Calculated properties

| Crystal | Symmetry | System | Theory | Result |
|---|---|---|---|---|
| CuAlS2 | P63/mmc | +1.2% uniaxial strain along [11-20] | MACE-MPA-0+D3(BJ) (machine-learned potential) | elastic strain energy 0.743 meV per atom; uniaxial stress (tension positive) 1.101 GPa |
| Cd<sub>2</sub>ZnSeTe<sub>2</sub> | I-4m2 | +1.2% [001]/[100] shear strain | Stillinger-Weber (force field) | elastic strain energy 0.339 meV per atom; τ 0.304 GPa |
| AuAlS<sub>2</sub> | R-3m | under biaxial strain of +1% in the (0001) plane | DFT-PBEsol | elastic strain energy 1.536 meV per atom; ⟨σ<sub>∥</sub>⟩ (tension positive) 1.287 GPa |
| Cs4RbCuO2Te | P4/mmm | +2.25% shear strain between [110] and [001] | PBEsol+U | elastic strain energy 0.254 meV per atom; τ 0.102 GPa |
| ordered Si<sub>0.5</sub>Ge<sub>0.5</sub> | R-3m | under biaxial strain of +1.5% in the (0001) plane | DFT-r2SCAN | elastic strain energy 5.855 meV per atom; ⟨σ<sub>∥</sub>⟩ (tension positive) 2.966 GPa |
| HgZnSn2Sb4 | I-4 | +4.5% shear strain between [110] and [001] | GAM | elastic strain energy 5.428 meV per atom; τ 1.050 GPa |
| Li<sub>5</sub>NBr<sub>2</sub> | Immm | +2.25% [010]/[100] shear strain | DFT-r2SCAN | elastic strain energy 0.666 meV per atom; τ 0.553 GPa |
| B<sub>2</sub>NP | R3m | under biaxial strain of +0.75% in the (0001) plane | DFT-PBEsol | elastic strain energy 1.518 meV per atom; ⟨σ<sub>∥</sub>⟩ (tension positive) 3.786 GPa |